DFT results

diffusion of the pair of substitutional Ti and a vacancy on Si sites along the (110) twin boundary in MnP-type NiSi; r2SCAN meta-GGA (remark: not checked against measurements); segregation energy referenced to the identical defect in bulk NiSi (negative values favor segregation) -1.53 eV